DFT results

formula	space group	system	theory	result
Hf2Te3(10-11) surface	R-3	-	r2SCAN+rVV10	work function φ 4.1 eV
YBi3O6	Ia-3	(111) surface	DFT (r2SCAN)	surface energy σ 0.3 J m⁻²
Sc3AlO	Pm-3m	-	DFT (r2SCAN)	variation of reflectance R with polarisation at 633 nm 0 points; red-green coordinate a* minus yellow-blue coordinate b* -6.2
Fe3Co5	P4/mmm	-	DFT (r2SCAN)	maximum local magnetic moment 3.06 μB; magnetization 2.34 T; absolute spin polarisation at the Fermi level 67 %; min(E_non-FM) − EFM 144 meV per magnetic atom
rucklidgeite (PbBi2Te4)	R-3m	-	Meep, on r2SCAN+rVV10 with the gap of HSE06	WGP extinction ratio at 193 nm 8.4 dB; TM transmittance of the wire-grid polarizer at 193 nm 23 %
K2PaF7	C2/c	-	r2SCAN+rVV10	bulk elastic modulus 46 GPa
Cu2AlSe3	Cc	-	hybrid DFT (HSE06)	ρ 5.03 g/cm³; formation energy with respect to competing phases 51 meV per atom
CoAl6	Cmcm	-	r2SCAN+rVV10	ρ 3.59 g/cm³; formation energy with respect to competing phases 57 meV per atom; cohesive energy (E_coh) 4.08 eV/atom; D(EF) 0.42 per eV per atom
Y5BiTe4	Immm	-	r2SCAN+rVV10, harmonic	r2SCAN frequency of the softest cell-doubling mode (imaginary shown as negative) 20 cm⁻¹; r2SCAN frequency of the highest-lying Γ phonon before the LO-TO correction 172 cm⁻¹; softest optical mode frequency at the Γ point (r2SCAN, negative for an unstable mode) 36 cm⁻¹; mean vibrational frequency from the r²SCAN functional 110 cm⁻¹; phonon zero-point energy computed with the r2SCAN functional 20.5 meV per atom; ω_upper/ω_lower of the lowest phonon gap (r2SCAN, 1 if none) 1
SiTe	Cmc21	-	optB86b-vdW	maximum zone-center phonon frequency without the nonanalytic correction 499 cm⁻¹
CaCu5-type LaNi5	P6/mmm	-	DFT (r2SCAN)	maximum local magnetic moment 0.49 μB; magnetization 0.25 T; absolute spin polarisation at the Fermi level 56 %; min(E_non-FM) − EFM 25 meV per magnetic atom
Zn5SeS4	I-4	-	DFT (r2SCAN)	ρ 4.40 g/cm³; formation energy with respect to competing phases 4 meV per atom; cohesive energy (E_coh) 3.12 eV/atom
NdThCo4	R3m	-	DFT (r2SCAN)	ρ 10.39 g/cm³; formation energy with respect to competing phases 92 meV per atom; D(EF) 0.52 per eV per atom
Cd5Se4S	Imm2	-	hybrid DFT (HSE06)	calculated minimum direct band gap 1.58 eV; calculated E_gap with SO coupling 1.48 eV
AgCd2AlSe4	I-42m	-	a model fitted to full electron-phonon transport (PBEsol, on bands fitted to HSE06's, with spin-orbit coupling)	(S²σ)_max for holes 7 μW/(cm K²)
Zr4N3	C2/m	-	phonons alone in r2SCAN, at 300 K	conduction-electron mean free path at room temperature calculated with r2SCAN plus any correction for spin-orbit interaction 5.6 nm; phonon contribution to the electrical resistivity at room temperature 29.99 μΩ-cm